With DFT-r2SCAN, we obtain for Sn at the (20-21)[1-210] symmetric tilt grain boundary in hcp Ru (substituting for Ru 2.2 Å from the boundary plane, one solute atom per 0.72 nm²) (remark: this method missed its lab check) an impurity segregation energy with respect to the substitutional position in bulk Ru (negative = attractive) of -0.20 eV.